{"formula": "MgAs2Te2Se2", "sg": "R-3m", "xc": "vdW-DF-cx", "magnetization M [Bohr magnetons per atom]": 0.0}
{"formula": "Hf18MgLi5N24", "sg": "Cmmm", "xc": "r2SCAN", "spectral width of the transparent region above the lowest plasmon frequency [eV]": 0.48, "spectral width of the hyperbolic region [eV]": 0.32, "C* value in CIELAB colour space": 40, "L* value": 46, "CIE a*": 39, "CIE 1976 colour parameter b*": -10}
{"formula": "Ti2MnO5", "sg": "P-1", "xc": "r2SCAN+U", "theoretical band gap [eV]": 1.8}
{"formula": "Ni2BeSi3", "sg": "P-4m2", "xc": "r2SCAN", "E_f [eV per atom]": -0.4}
{"formula": "KCo2P2", "sg": "I4/mmm", "xc": "r2SCAN", "compression modulus [GPa]": 62}
{"formula": "ScTaOs2", "sg": "Fm-3m", "xc": "Meep, on r2SCAN", "wire-grid PER at 365 nm [dB]": 44.7, "365 nm transmittance as a wire-grid polarizer [%]": 62}
{"formula": "SnGeTe2", "sg": "R3m", "xc": "r2SCAN+rVV10", "volume per atom [A^3/atom]": 31}
{"formula": "LuTaO4", "sg": "I41md", "xc": "HSE06", "theoretical minimum direct band gap [eV]": 5.27, "theoretical E_gap with SO coupling [eV]": 4.95, "density [g/cm³]": 9.08, "formation energy with respect to competing phases [meV per atom]": 75, "measured": "LuTaO4 (phase not stated): density 9.75 g/cm³"}
{"formula": "ThBa2Te4", "sg": "Pbam", "xc": "r2SCAN+rVV10", "E_f [eV per atom]": -1.8}
{"formula": "FeAl3N4", "sg": "P-43m", "case": "(111) surface", "xc": "r2SCAN", "remark": "may be polar", "specific surface energy [J/m2]": 2.5}
{"formula": "In4SeS3", "sg": "Cc", "xc": "r2SCAN", "r2SCAN high-frequency relative permittivity": 8.58}
{"formula": "AuGaS2", "sg": "Ibam", "xc": "r2SCANh", "E_f [eV per atom]": -0.6}
{"formula": "BeXeF2", "sg": "C2221", "xc": "r2SCAN+rVV10", "volume per atom [A^3/atom]": 21}
{"formula": "Mg2TeS", "sg": "P63/mmc", "xc": "r2SCAN+rVV10", "E_f [eV per atom]": -1.3}
{"formula": "(001) Bi2O2Te surface", "sg": "I4/mmm", "xc": "r2SCAN+rVV10", "remark": "may be polar", "specific surface energy [J/m2]": 1.2}
{"formula": "HfMnLa2O6", "sg": "P21/c", "case": "temperature: 300", "xc": "Boltzmann equation in r2SCAN+U", "remark": "without scattering by spins", "isotropically averaged lattice contribution to the thermal conductivity at 300 K (DFT+U, r2SCAN functional) [W/m-K]": 2.89, "lattice thermal conductivity along the least conductive direction at 300 K (BTE, r2SCAN+U) [W/m-K]": 2.70, "κ_L,max/κ_L,min at 300 K from the r²SCAN+U phonon BTE": 1.18}